In7Ga8Al16MoO48 in C2 / DFT-r2SCAN (remark: the magnetic order is undecided) / total magnetic moment per atom: 0.0 μB per atom
HfTa2N in P4/nmm, tetragonal / DFT (LDA) / total magnetic moment per atom: 0.0 μB per atom